DFT results

GFN1-xTB (tight binding) run on hafnium titanium oxide HfTi3O8 in C222, #21, +3% biaxial strain in the (010) plane finished: volume = 10.9 Å³/atom